At the DFT-LDA level, the (101) surface of Ca5Ag4Zn in P4/mmm (7.2 Å film) shows an electronic density of states near the Fermi level (within about 0.2 eV) of 0.629 states/eV per atom.
According to HSE, a (11-20) surface slab of Sc2AsSe (around 10 Å thick, {110} surface in the parent cubic setting) has an electronic density of states near the Fermi level (within about 0.2 eV) of 0.367 states/eV per atom.
At the HSE level, the Fe-Pt-Ni compound Fe2Pt2Ni5 in C2/m shows an electronic density of states near the Fermi level (within about 0.2 eV) of 0.380 states/eV per atom, a spin polarization near the Fermi level of -39.98 % and a largest on-site spin moment of 3.406 μB.
At the vdW-DF-C09 level, the (010) surface of La-Ru-Sn compound La3RuSn in P2_1/m (d_slab = 3.6 Å) shows an electronic density of states near the Fermi level (within about 0.2 eV) of 1.274 states/eV per atom.
At the r²SCAN+SOC level, the (010) surface of Ca-Au-Ga compound Ca2AuGa in Amm2 (d_slab = 8.2 Å) shows an electronic density of states near the Fermi level (within about 0.2 eV) of 0.767 states/eV per atom.
According to r²SCAN-L, the (110) surface of ordered TiIn0.5Ga0.5 in P4/mmm (d_slab = 4.1 Å) has an electronic density of states near the Fermi level (within about 0.2 eV) of 2.202 states/eV per atom.
According to GAM, the (110) surface of Co-Ni-Ag compound Co2NiAg in P4mm (d_slab = 7.3 Å) has an electronic density of states near the Fermi level (within about 0.2 eV) of 1.016 states/eV per atom, a spin polarization near the Fermi level of -75.22 % and a largest on-site spin moment of 1.905 μB.
At the DFT-LDA level, the (110) surface of Au-Ag-In compound AuAgIn in I4mm (d_slab = 9.0 Å) (remark: doubtful) shows an electronic density of states near the Fermi level (within about 0.2 eV) of 0.281 states/eV per atom.
At the GGA-PBEsol level, the (100) surface of orthorhombic VIr (d_slab = 11.5 Å) shows an electronic density of states near the Fermi level (within about 0.2 eV) of 1.152 states/eV per atom.
At the r²SCAN+rVV10 level, Sc2RhZn in Fm-3m shows an electronic density of states near the Fermi level (within about 0.2 eV) of 0.549 states/eV per atom and an avg. Fermi velocity v_F of 5.863 10⁵ m/s.
According to DFT-LDA, the (110) surface of Ti-Zn-Ga compound Ti3Zn2Ga in P4/mmm (d_slab = 4.0 Å) has an electronic density of states near the Fermi level (within about 0.2 eV) of 1.876 states/eV per atom.
At the GGA-PBEsol level, the (010) surface of W-Pt compound WPt5 in Cmmm (d_slab = 17.6 Å) shows an electronic density of states near the Fermi level (within about 0.2 eV) of 1.061 states/eV per atom.
According to OFR2, the Pd-Au-Bi compound PdAuBi6 in R-3 has an electronic density of states near the Fermi level (within about 0.2 eV) of 0.530 states/eV per atom.
At the r²SCAN level, the (101) surface of Fe-Au compound FeAu4 in I4/mmm (d_slab = 8.4 Å) shows an electronic density of states near the Fermi level (within about 0.2 eV) of 0.453 states/eV per atom, a spin polarization near the Fermi level of -32.25 % and a largest on-site spin moment of 3.321 μB.
At the GGA-PBEsol level, the (100) surface of Ag-Cu compound AgCu9 in C2/m (d_slab = 4.0 Å) (remark: doubtful) shows an electronic density of states near the Fermi level (within about 0.2 eV) of 0.386 states/eV per atom.
At the GGA-PBEsol level, the (100) surface of barium iridium oxide (Ba2IrO4) in I4/mmm (d_slab = 4.0 Å) shows an electronic density of states near the Fermi level (within about 0.2 eV) of 0.661 states/eV per atom.